First-principles data

r2SCAN gives YPd2Ga (No. 62) a spin polarization of the current (negative for minority spin) of 0.0 %, a minimum plasma energy ħω_p over all directions of 2.88 eV, a maximum plasma frequency over all directions of 4.37 eV, a ρλ of 17.0 10⁻¹⁶ Ω m², a (ρλ)_min (best transport axis) of 11.4 10⁻¹⁶ Ω m² and a resistivity scaling figure of merit ρ0 × λ (worst axis) of 22.8 10⁻¹⁶ Ω m².
r2SCAN predicts that Y5InGe2 (No. 63) has a spin polarization of the current (negative for minority spin) of 0.0 %, a minimum plasma energy ħω_p over all directions of 0.86 eV, a maximum plasma frequency over all directions of 1.03 eV, a ρλ of 87.3 10⁻¹⁶ Ω m², a (ρλ)_min (best transport axis) of 83.7 10⁻¹⁶ Ω m² and a resistivity scaling figure of merit ρ0 × λ (worst axis) of 93.5 10⁻¹⁶ Ω m².